Calculated properties

Formula & Symmetry & Case & Functional & Remark & Result \\
\hline
Sr₂CaAg₂Al₇(0001) surface & R3̄m, No. 166 & a half layer of Al termination above Sr & r2SCAN & - & outward relaxation of surface Al atoms relative to the slab center -0.32 Å \\
Ag2In2TeSe3 & C2 & (110) surface, ending in Te over In, from the bulk band edges & r²SCAN+rVV10 & - & electron affinity χ 4.97 eV \\
ordered CuIn₀.₅Al₀.₅Se₀.₅S₁.₅(100) surface & P1, No. 1 & Cu termination above S, from the bulk band edges & r2SCAN & - & electron affinity χ 4.33 eV \\
BiIn₃S₆ & P2₁/m, No. 11 & Bi–In antisite pair, charge: 0 & r²SCAN+rVV10 & - & energy required to interchange two atoms on nearby lattice sites 0.66 eV \\
heidornite (Na₂Ca₃B₅O₈(SO₄)₂(OH)₂Cl) & - & Mg substituting for Na & r²SCAN with HSE06 band edges & - & (+/0) defect level above the top of the valence band 6.42 eV; (+/0) defect level below the bottom of the conduction band 1.09 eV; (0/-) defect level above the top of the valence band 6.77 eV; (0/-) defect level below the bottom of the conduction band 0.74 eV \\
mullite-type Al₅O₆(BO₃) & - & neutral B monovacancy, B-rich chemical potentials & r2SCAN & - & unrelaxed E_form 12.21 eV; net magnetic moment change Δμ 1 μ_B \\
MgO & - & F substituting for O paired with N substituting for O & r2SCAN & - & binding energy of the complex for F_O[+] + N_O[+] ⇌ (F_O–N_O)[2+] (positive = bound) -0.37 eV; binding energy of the complex for F_O[+] + N_O[0] ⇌ (F_O–N_O)[+] (positive = bound) 0.09 eV; binding energy of the complex for F_O[+] + N_O[-] ⇌ (F_O–N_O)[0] (positive = bound) 0.55 eV \\
delafossite CuScO2 & R-3m & Zr on Sc's site & r²SCAN with HSE06 band edges & further charges may be stable & (+/-) defect level above the top of the valence band 2.70 eV; (+/-) defect level below the bottom of the conduction band 0.90 eV \\